DFT results

LaBN2 [P-1, #2]; hybrid DFT (HSE06); calculated least direct gap 3.41 eV
K3SnTe3 [P21/c]; hybrid DFT (HSE06); calculated least direct gap 2.07 eV